Compound & Space group & Case & Functional & Result \\
\hline
LiTaCoGa(110) surface & No. 216 & 8.3 Å thick & GGA-PBEsol & vacuum work function 3.45 eV \\
BaIrIn$_{4}$ & No. 51 & substitutional gallium impurity at the indium site (next to 2 Ir), 1/16 substitution & HSE & density of electronic states g(E) within roughly 0.4 eV on either side of the Fermi level 0.296 states/eV per atom \\
Sc$_{5}$Ga$_{3}$ & No. 12 & - & r²SCAN & cell length a 8.051 Å; lattice constant b 13.94 Å; lattice constant c 5.956 Å \\
Ba$_{2}$CaUO$_{6}$(010) surface & No. 14 & 9.1 Å thick & LDA & surface energy σ 1.26 J/m2 \\
TlAlPo2 & I4/mcm & (101) surface, 10.7 Å film & GGA-PBEsol & ionization potential (IP) 4.60 eV \\
Ti$_{6}$RuFe(100) surface & No. 139 & 10.6 Å thick & PET-OMat-S (machine-learned potential) & surface energy σ 1.75 J/m2 \\
LaNiGe(11$\bar{2}$0) surface & No. 194 & 8.2 Å thick & r²SCAN & density of electronic states g(E) within roughly 0.2 eV on either side of the Fermi level 1.099 states/eV per atom \\
BaMg$_{2}$Bi$_{2}$(101) surface & No. 139 & 13.2 Å thick & HSE & electron affinity χ 3.55 eV \\
Hf$_{3}$TiS$_{2}$Se$_{6}$ & No. 5 & - & PET-OMAD-S+D3(BJ) (machine-learned potential) & atomic volume 21.1 Å³ per atom \\
MgZn$_{2}$Te$_{3}$ & No. 36 & neutral magnesium vacancy defect, calculated in a cell of 24 atoms & r²SCAN & average outward movement of the atoms coordinating the defect site -0.134 Å; largest displacement of a host atom 0.195 Å \\
V6CrFe & P4/mmm & - & r²SCAN & atomic volume 12.4 Å³ per atom \\
VIr$_{2}$Al$_{8}$ & No. 71 & - & r²SCAN & E$_{form}$ -0.63 eV/atom \\